At the r2SCAN molecular dynamics level, one impact of a neutral 50 eV Ar atom on Mo(110) without adsorbates (angle to normal: 55°, impact parameters: 1.28 Å and 1.59 Å (two top-layer Mo atoms), slab temperature: 0 K, depth origin: topmost host atom, positive downward) (remark: one trajectory, not a mean) shows a distance from the projectile to its nearest atom (at 104.7 fs) of 4.51 Å. At the r2SCAN molecular dynamics level, one impact of a neutral 35 eV Ar atom on a-SiO2 with surface Si–CH3 groups (4.1 nm⁻²) (polar angle 0°, incoming line 0.98 Å from H (1.2 Å above top) and 1.54 Å from H (1.4 Å above top), 0 K substrate, depths below the host's highest atom, negative above it) (remark: one trajectory, not a mean; a learned potential made the glass) shows a distance from the projectile to its nearest atom (at 1 fs) of 2.96 Å, a distance from the projectile to its nearest atom (at 6 fs) of 2.36 Å, a distance from the projectile to its nearest atom (at 11 fs) of 1.87 Å, a distance from the projectile to its nearest atom (at 16.1 fs) of 1.75 Å, a distance from the projectile to its nearest atom (at 22.5 fs) of 1.95 Å and a distance from the projectile to its nearest atom (at 29 fs) of 1.90 Å. According to r2SCAN molecular dynamics, one impact of a neutral 35 eV Ar atom on pristine TiN(100) (θ = 0°, impact point 0.1 Å from the topmost atom, N, trajectory 0.10 Å from top-level N and 0.10 Å from Ti lying 2.2 Å beneath the top, T = 0 K, depth measured downward from the host's top atom, negative above it) (remark: one trajectory, not a mean) has a distance from the projectile to its nearest atom (at 37.2 fs) of 1.50 Å, a distance from the projectile to its nearest atom (at 63.5 fs) of 2.37 Å, a distance from the projectile to its nearest atom (at 100.1 fs) of 2.26 Å, a distance from the projectile to its nearest atom (at 113.6 fs) of 2.35 Å, a distance from the projectile to its nearest atom (at 124.9 fs) of 3.04 Å and a distance from the projectile to its nearest atom (at 146.8 fs) of 4.34 Å. According to r2SCAN molecular dynamics, one impact of a neutral 50 eV Kr atom on monoclinic HfO2(-111) after fluorination to a coverage of 18.3 F/nm² (normal incidence, impact parameters 1.14 Å to F (1.0 Å above the surface) and 1.30 Å to Hf (0.5 Å below), slab at 0 K, depth measured from the topmost host atom, positive inward) (remark: one trajectory, not a mean) has a distance from the projectile to its nearest atom (at 39.3 fs) of 1.86 Å, a distance from the projectile to its nearest atom (at 44.7 fs) of 1.95 Å, a distance from the projectile to its nearest atom (at 97.2 fs) of 2.32 Å, a distance from the projectile to its nearest atom (at 160.2 fs) of 2.54 Å, a distance from the projectile to its nearest atom (at 232.2 fs) of 3.04 Å and a distance from the projectile to its nearest atom (at 274.2 fs) of 3.72 Å.